Calculated properties

* gas-phase reaction Sc(vinyl)Cl2 → ScCl2 + vinyl: a collision-limit estimate on CCSD(T)//PBE0-D3(BJ) (remark: not checked against measurements) upper limit of log10 k∞ (k∞ in s⁻¹) at 200 °C -20.2, upper limit of log10 k∞ (k∞ in s⁻¹) at 300 °C -13.5, upper limit of log10 k∞ (k∞ in s⁻¹) at 400 °C -8.7
* gas-phase reaction WCl(NMe2)5 → WCl(NMe2)4 + NMe2: a collision-limit estimate on ωB97M-V//PBE0-D3(BJ) (remark: not checked against measurements) upper limit of log10 k∞ (k∞ in s⁻¹) at 200 °C 2.7, upper limit of log10 k∞ (k∞ in s⁻¹) at 300 °C 5.9, upper limit of log10 k∞ (k∞ in s⁻¹) at 400 °C 8.1
* the gas-phase reaction TeH(vinyl) → TeH + vinyl: a collision-limit estimate on CCSD(T)//PBE0-D3(BJ) (remark: not checked against measurements; spin-orbit coupling is treated only roughly) upper limit of log10 k∞ (k∞ in s⁻¹) at 200 °C -10.9, upper limit of log10 k∞ (k∞ in s⁻¹) at 300 °C -6.0, upper limit of log10 k∞ (k∞ in s⁻¹) at 400 °C -2.6
* gas-phase reaction VO(OH)3 → VO(OH)2 + OH: a collision-limit estimate on ωB97M-V//PBE0-D3(BJ) (remark: not checked against measurements; unsure, as CCSD(T) disagrees) upper limit of log10 k∞ (k∞ in s⁻¹) at 200 °C -22.6, upper limit of log10 k∞ (k∞ in s⁻¹) at 300 °C -15.4, upper limit of log10 k∞ (k∞ in s⁻¹) at 400 °C -10.4
* gas-phase reaction [GaF]2 → 2 GaF: a collision-limit estimate on r2SCAN-D4//PBE0-D3(BJ) (remark: not checked against measurements) upper limit of log10 k∞ (k∞ in s⁻¹) at 200 °C 6.0, upper limit of log10 k∞ (k∞ in s⁻¹) at 300 °C 7.7, upper limit of log10 k∞ (k∞ in s⁻¹) at 400 °C 9.0
* gas-phase reaction [Sc(tBu)3]2 → 2 Sc(tBu)3: a collision-limit estimate on ωB97M-V//PBE0-D3(BJ) (remark: not checked against measurements; the functionals disagree widely; a species has a lower, rearranged form) upper limit of log10 k∞ (k∞ in s⁻¹) at 200 °C 7.8, upper limit of log10 k∞ (k∞ in s⁻¹) at 300 °C 10.2, upper limit of log10 k∞ (k∞ in s⁻¹) at 400 °C 11.9
* gas-phase reaction ZrMeCl3 → ZrMeCl2 + Cl: a collision-limit estimate on ωB97M(2)//PBE0-D3(BJ) (remark: not checked against measurements) upper limit of log10 k∞ (k∞ in s⁻¹) at 200 °C -37.1, upper limit of log10 k∞ (k∞ in s⁻¹) at 300 °C -27.6, upper limit of log10 k∞ (k∞ in s⁻¹) at 400 °C -20.9
* the gas-phase reaction AlCl2(NiPr2) → AlCl2 + NiPr2: a collision-limit estimate on r2SCAN-D4//PBE0-D3(BJ) (remark: not checked against measurements) upper limit of log10 k∞ (k∞ in s⁻¹) at 200 °C -18.5, upper limit of log10 k∞ (k∞ in s⁻¹) at 300 °C -11.7, upper limit of log10 k∞ (k∞ in s⁻¹) at 400 °C -7.0
* gas-phase reaction SnH2Cl2 → SnH2Cl + Cl: a collision-limit estimate on ωB97M-V//PBE0-D3(BJ) (remark: not checked against measurements) upper limit of log10 k∞ (k∞ in s⁻¹) at 200 °C -25.0, upper limit of log10 k∞ (k∞ in s⁻¹) at 300 °C -17.7, upper limit of log10 k∞ (k∞ in s⁻¹) at 400 °C -12.6
* the gas-phase reaction CoCp(C2H4)2 → Co(C2H4)2 + Cp: a collision-limit estimate on PBE0-D3(BJ) (remark: not checked against measurements) upper limit of log10 k∞ (k∞ in s⁻¹) at 200 °C -8.5, upper limit of log10 k∞ (k∞ in s⁻¹) at 300 °C -3.5, upper limit of log10 k∞ (k∞ in s⁻¹) at 400 °C 0.1
* gas-phase reaction SnF4 → SnF3 + F: a collision-limit estimate on ωB97M-V//PBE0-D3(BJ) (remark: not checked against measurements) upper limit of log10 k∞ (k∞ in s⁻¹) at 200 °C -31.0, upper limit of log10 k∞ (k∞ in s⁻¹) at 300 °C -22.5, upper limit of log10 k∞ (k∞ in s⁻¹) at 400 °C -16.5
* gas-phase reaction PdI → Pd + I: a collision-limit estimate on CCSD(T)//PBE0-D3(BJ) (remark: not checked against measurements) upper limit of log10 k∞ (k∞ in s⁻¹) at 200 °C -7.3, upper limit of log10 k∞ (k∞ in s⁻¹) at 300 °C -3.6, upper limit of log10 k∞ (k∞ in s⁻¹) at 400 °C -1.0
* gas-phase reaction GeCpCl3 → GeCpCl2 + Cl: a collision-limit estimate on ωB97M-V//PBE0-D3(BJ) (remark: not checked against measurements) upper limit of log10 k∞ (k∞ in s⁻¹) at 200 °C -24.7, upper limit of log10 k∞ (k∞ in s⁻¹) at 300 °C -17.3, upper limit of log10 k∞ (k∞ in s⁻¹) at 400 °C -12.1
* the gas-phase reaction BF2Cl → BFCl + F: a collision-limit estimate on ωB97M(2)//PBE0-D3(BJ) (remark: not checked against measurements) upper limit of log10 k∞ (k∞ in s⁻¹) at 200 °C -59.5, upper limit of log10 k∞ (k∞ in s⁻¹) at 300 °C -46.1, upper limit of log10 k∞ (k∞ in s⁻¹) at 400 °C -36.6
* gas-phase reaction Ag(OMe) → Ag + OMe: a collision-limit estimate on CCSD(T)//PBE0-D3(BJ) (remark: not checked against measurements) upper limit of log10 k∞ (k∞ in s⁻¹) at 200 °C -3.7, upper limit of log10 k∞ (k∞ in s⁻¹) at 300 °C -0.3, upper limit of log10 k∞ (k∞ in s⁻¹) at 400 °C 2.1
* gas-phase reaction TeEt2 → TeEt + Et: a collision-limit estimate on ωB97M-V//PBE0-D3(BJ) (remark: not checked against measurements) upper limit of log10 k∞ (k∞ in s⁻¹) at 200 °C -3.4, upper limit of log10 k∞ (k∞ in s⁻¹) at 300 °C 0.7, upper limit of log10 k∞ (k∞ in s⁻¹) at 400 °C 3.5
* the gas-phase reaction Hf(NMe2)(OMe)3 → Hf(NMe2)(OMe)2 + OMe: a collision-limit estimate on ωB97M(2)//PBE0-D3(BJ) (remark: not checked against measurements) upper limit of log10 k∞ (k∞ in s⁻¹) at 200 °C -35.1, upper limit of log10 k∞ (k∞ in s⁻¹) at 300 °C -25.6, upper limit of log10 k∞ (k∞ in s⁻¹) at 400 °C -19.0
* gas-phase reaction Bi(SiH3)3 → Bi(SiH3)2 + SiH3: a collision-limit estimate on CCSD(T)//PBE0-D3(BJ) (remark: not checked against measurements) upper limit of log10 k∞ (k∞ in s⁻¹) at 200 °C -6.1, upper limit of log10 k∞ (k∞ in s⁻¹) at 300 °C -1.9, upper limit of log10 k∞ (k∞ in s⁻¹) at 400 °C 1.1
* gas-phase reaction BBr2 → BBr + Br: a collision-limit estimate on ωB97M(2)//PBE0-D3(BJ) (remark: not checked against measurements) upper limit of log10 k∞ (k∞ in s⁻¹) at 200 °C -14.6, upper limit of log10 k∞ (k∞ in s⁻¹) at 300 °C -9.4, upper limit of log10 k∞ (k∞ in s⁻¹) at 400 °C -5.7
* gas-phase reaction [GaCl2(OH)]2 → 2 GaCl2(OH): a collision-limit estimate on PBE0-D3(BJ) (remark: not checked against measurements) upper limit of log10 k∞ (k∞ in s⁻¹) at 200 °C -1.3, upper limit of log10 k∞ (k∞ in s⁻¹) at 300 °C 2.5, upper limit of log10 k∞ (k∞ in s⁻¹) at 400 °C 5.2
* gas-phase reaction [TiF4]2 → 2 TiF4: a collision-limit estimate on ωB97M(2)//PBE0-D3(BJ) (remark: not checked against measurements; at the collision or kT/h limit) upper limit of log10 k∞ (k∞ in s⁻¹) at 200 °C 13.0, upper limit of log10 k∞ (k∞ in s⁻¹) at 300 °C 13.1
* gas-phase reaction Rh(iPr-amd)(cod) → Rh(iPr-amd) + cod, cod: 1,5-cyclooctadiene, iPr-amd: N,N'-diisopropylacetamidinato: a collision-limit estimate on ωB97M(2)//PBE0-D3(BJ) (remark: not checked against measurements; the functionals disagree widely; a ground state's spin is unsure) upper limit of log10 k∞ (k∞ in s⁻¹) at 200 °C -21.7, upper limit of log10 k∞ (k∞ in s⁻¹) at 300 °C -14.2, upper limit of log10 k∞ (k∞ in s⁻¹) at 400 °C -9.0
* the gas-phase reaction Bi(OH) → Bi + OH: a collision-limit estimate on PBE0-D3(BJ) (remark: not checked against measurements) upper limit of log10 k∞ (k∞ in s⁻¹) at 200 °C -13.4, upper limit of log10 k∞ (k∞ in s⁻¹) at 300 °C -8.5, upper limit of log10 k∞ (k∞ in s⁻¹) at 400 °C -4.9
* gas-phase reaction Zn(NiPr2)2 → Zn(NiPr2) + NiPr2: a collision-limit estimate on ωB97M(2)//PBE0-D3(BJ) (remark: not checked against measurements) upper limit of log10 k∞ (k∞ in s⁻¹) at 200 °C -14.2, upper limit of log10 k∞ (k∞ in s⁻¹) at 300 °C -8.0, upper limit of log10 k∞ (k∞ in s⁻¹) at 400 °C -3.6